First-principles data

schafarzikite-type ZnSb$_2$O$_4$, oxygen-site nitrogen, 8g (0.18, 0.68, 0.25) by r2SCAN with HSE06 band edges -> N$_{unpaired}$ (q = +3) 2, N$_{unpaired}$ (q = +2) 1, N$_{unpaired}$ (q = +1) 0.00, N$_{unpaired}$ (q = 0) 1, N$_{unpaired}$ (q = -1) 0.00
YVO$_4$ (Cmcm), oxygen-site fluorine, frac. coords [0, 0.26, 0.06], Wyckoff symbol 8f by r2SCAN with HSE06 band edges (remark: further charges may be stable) -> N$_{unpaired}$ (q = +1) 0.00, N$_{unpaired}$ (q = 0) 1
lonsdaleite Si, vacancy by r2SCAN with HSE06 band edges (remark: In silicon so small a cell misses the pairing of the vacancy's bonds, so +1 comes out stable, which it isn't, and in r2SCAN the levels were 0.4 eV off) -> N$_{unpaired}$ (q = 0) 0.00, N$_{unpaired}$ (q = -1) 1, N$_{unpaired}$ (q = -2) 0.00
calcite-type ScBO$_3$, oxygen-site nitrogen by r2SCAN with HSE06 band edges (remark: further charges may be stable) -> N$_{unpaired}$ (q = +3) 0.00, N$_{unpaired}$ (q = +2) 1, N$_{unpaired}$ (q = 0) 1, N$_{unpaired}$ (q = -1) 0.00
CsNaTiO$_3$ (Cmcm), missing oxygen atom, reduced coordinates (0.29, 0, 0), position 8e by r2SCAN with HSE06 band edges (remark: further charges may be stable) -> N$_{unpaired}$ (q = +2) 0.00, N$_{unpaired}$ (q = +1) 1, N$_{unpaired}$ (q = 0) 0.00
ordered Mg$_{0.75}$Hg$_{0.25}$S (Pmn2$_1$), magnesium-site aluminum, site 2a: 0 0.17 0 by r2SCAN with HSE06 band edges (remark: further charges may be stable) -> N$_{unpaired}$ (q = +1) 0.00, N$_{unpaired}$ (q = 0) 1
Ba$_2$(BO$_3$)Br (P$\bar{3}$m1), barium-site lanthanum, 2d site at (1/3, 2/3, 0.07) by r2SCAN with HSE06 band edges (remark: further charges may be stable) -> N$_{unpaired}$ (q = +1) 0.00, N$_{unpaired}$ (q = 0) 1
Y$_6$TeO$_{12}$ (R$\bar{3}$), tellurium-on-yttrium antisite defect by r2SCAN with HSE06 band edges (remark: further charges may be stable) -> N$_{unpaired}$ (q = +3) 0.00, N$_{unpaired}$ (q = +2) 1, N$_{unpaired}$ (q = +1) 0.00
Cu2MoS4 (P-42m), interstitial H by r2SCAN+rVV10 with HSE06 band edges -> N$_{unpaired}$ (q = +1) 0.00, N$_{unpaired}$ (q = 0) 1
ordered Ga$_{0.125}$Al$_{0.875}$N (Cm), missing gallium atom by r2SCAN with HSE06 band edges -> N$_{unpaired}$ (q = -2) 1, N$_{unpaired}$ (q = -3) 0.00
Rb$_2$Na$_3$ReO$_6$ (C2/m), rhenium-site molybdenum by r2SCAN with HSE06 band edges (remark: further charges may be stable) -> N$_{unpaired}$ (q = +1) 0.00, N$_{unpaired}$ (q = 0) 1, N$_{unpaired}$ (q = -1) 0.00
ZnRh$_2$O$_4$ (Fd$\bar{3}$m), rhodium-on-zinc antisite defect by r2SCAN with HSE06 band edges -> N$_{unpaired}$ (q = +1) 0.00, N$_{unpaired}$ (q = 0) 3, N$_{unpaired}$ (q = -1) 2